Simulation summary

r²SCAN+rVV10 predicts that a Cmcm NiB (010)/I-4 ZnGa2S4 (100) junction has a shortest distance across of 1.92 Å and an interface dipole of -0.83 eV.
r²SCAN+rVV10 predicts that I222 Ag2BaSnSe4(010) on Fm-3m Mg2Sn(111) has a work of separation of 0.42 J/m², a shortest distance across of 2.62 Å and an interface dipole of 0.92 eV.
r²SCAN+rVV10 gives Y (0001) bonded to NaCl (110) (remark: this method failed a lab check: a work of adhesion's change between two substrates) a work of separation of 0.73 J/m², a work of adhesion (at most twice the metal's surface energy) of 0.73 J/m² and a contact angle of 113 degrees.
r²SCAN+rVV10 gives Ru (0001) bonded to Li3PO4 (110) a spacing of 2.26 Å.
r²SCAN+rVV10 gives a P42/nmc HfO2 (101)/ML MoTe2 junction (remark: this method missed its lab check) an electronic permittivity of the film along the normal of 4.77.
r²SCAN+rVV10 with HSE06 band edges gives P63/mmc Zr2N2S(0001) on I-42d AgAlS2(110) a valence offset (film less substrate) of 0.24 eV and a conduction offset (film less substrate) of -1.52 eV.
HSE06+SOC gives the Hg0.0625Zn0.9375Se/Zn0.375Cd0.625S heterojunction, coherently strained to (001)-oriented GaAs an electron barrier from the first layer into the second of -0.330 eV, a hole barrier from the first layer into the second of 0.687 eV, a computed first layer's gap of 2.073 eV and a computed second layer's gap of 2.430 eV.
r²SCAN+rVV10 predicts that a P63/mmc MnSb (10-10)/P63/mmc SrCuAs (10-12) junction has a shortest distance across of 2.59 Å and an interface dipole of 1.40 eV.
HSE06+SOC predicts that the GaSb/Al0.25Ga0.75Sb heterojunction, coherently strained to (001)-oriented GaSb has an electron barrier from the first layer into the second of 0.178 eV, a hole barrier from the first layer into the second of 0.112 eV, a computed first layer's gap of 0.589 eV and a computed second layer's gap of 0.880 eV.
r²SCAN+rVV10 with HSE06 band edges gives I4/m Ba2CaWO6 (001) on Pm-3m ScF3 (100) a valence offset (film less substrate) of 2.74 eV and a conduction offset (film less substrate) of -1.81 eV.
r²SCAN+rVV10 predicts that a Fm-3m CoSi2 (110)/Pnna SnWO4 (010) junction has a shortest distance across of 2.41 Å and an interface dipole of 0.99 eV.
HSE06+SOC gives the MgS/In0.375Al0.5625Ga0.0625P heterojunction, coherently strained to (110)-oriented GaAs a hole barrier from the first layer into the second of -2.009 eV, a computed first layer's gap of 4.532 eV and a computed second layer's gap of 2.187 eV.
a dielectric-dependent hybrid+SOC predicts that Ca0.5Pb0.5ZrO3/KNbO3 on LaAl0.5Y0.5O3(001) has a hole barrier from the first layer into the second of 0.890 eV, a computed first layer's gap of 4.307 eV and a computed second layer's gap of 2.857 eV.
r²SCAN+rVV10 gives monolayer WSe2 on RuAl(110) a unrelaxed work of separation of 1.163 J/m², a spacing of 2.573 Å, a work function of the contact of 4.847 eV and a change of vacuum level on adding the sheet of -0.545 eV.
r2SCAN meta-GGA predicts that the YH2/GaN (0001) metal-semiconductor junction has an interface energy of 0.96 J/m².
r²SCAN+rVV10 with HSE06 band edges gives P42/mnm SnO2 (100) on R-3c Ga2O3 (10-11) a valence offset (film less substrate) of -0.11 eV and a conduction offset (film less substrate) of -1.89 eV.